{"compound": "beta-Ge3N4", "space_group": "P63/m", "system": "+2.4% biaxial strain in the (0001) plane", "method": "PBEsol", "volume [Å³/atom]": 13.0}
{"compound": "trigonal VSn2S4Se2", "space_group": "P3m1", "method": "HSEsol", "net magnetic moment [μB/atom]": 0.11}
{"compound": "AlAs", "system": "+2.25% shear strain between [110] and [001]", "method": "HSE06@PBE", "theoretical smallest direct gap [eV]": 2.659, "expt.": "unstrained AlAs (cubic, F-43m): smallest direct gap 2.95 eV"}
{"compound": "cubic NiMo2", "space_group": "Fm-3m", "method": "SevenNet-0 (machine-learned potential)", "lowest optical phonon at the zone centre (negative if imaginary) [cm⁻¹]": -103.5}
{"compound": "CoFe3", "space_group": "P4/mmm", "method": "LDA", "density of states within about 0.2 eV of the Fermi level [states/eV per atom]": 0.656, "mean Fermi velocity [10⁵ m/s]": 3.048, "spin polarisation near the Fermi level [%]": -3.07, "largest spin moment on one atom [μB]": 2.537}
{"compound": "fluorite-type AuGa2", "method": "MACE-MPA-0 (machine-learned potential)", "bulk modulus [GPa]": 67}
{"compound": "orthorhombic InGaAl2Sb4", "space_group": "Pmm2", "method": "revPBE", "volume [Å³/atom]": 32.6}
{"compound": "WMo", "space_group": "Cmmm", "system": "+2% biaxial strain in the (010) plane, other dimensions held", "method": "EAM (force field)", "energy relative to the unstrained cell [meV/atom]": 25.60, "mean in-plane stress, positive in tension [GPa]": 12.36}
{"compound": "orthorhombic IrCuAl2", "space_group": "Cmmm", "method": "LDA", "lowest optical phonon at the zone centre (negative if imaginary) [cm⁻¹]": 43.81}
{"compound": "Sr2ZrSnO6", "space_group": "P4/m", "system": "+1% biaxial strain in the (110) plane", "method": "PBEsol", "lattice constant c [Å]": 4.199, "density [g/cm³]": 5.812, "mean distance to the nearest neighbour [Å]": 2.181, "shortest distance from Sn to its first shell of neighbours [Å]": 2.041, "longest distance from Sn to its first shell of neighbours [Å]": 2.099, "strain normal to the (110) plane [%]": -0.560}
{"compound": "In2AlGaAs4", "space_group": "Pm", "method": "HSE06", "theoretical smallest direct gap [eV]": 0.770}
{"compound": "Bi5SbSeTe8", "system": "two-dimensional crystal", "method": "PBEsol", "lattice constant a [Å]": 4.298, "lattice constant b [Å]": 22.39, "mean distance to the nearest neighbour [Å]": 3.039, "height between the outermost atoms [Å]": 7.478, "shortest distance from Sb to its first shell of neighbours [Å]": 2.951, "longest distance from Sb to its first shell of neighbours [Å]": 3.151}
{"compound": "tetragonal HfSnS4", "space_group": "P-4m2", "system": "at 1.5 GPa", "method": "PBE", "density of states within about 0.2 eV of the Fermi level [states/eV per atom]": 0.111}
{"compound": "beta-CdH2O2", "system": "+3% uniaxial strain along [11-20]", "method": "r2SCAN+rVV10", "mean electron effective mass [m_e]": 0.33}
{"compound": "hexagonal ScNbSe4", "space_group": "P-6m2", "method": "LDA", "volume [Å³/atom]": 21.5}
{"compound": "BaSnTi2O6", "space_group": "I4mm", "method": "r2SCAN", "remark": "doubtful: it includes the strain energy of another functional's geometry", "formation energy [eV/atom]": -2.95}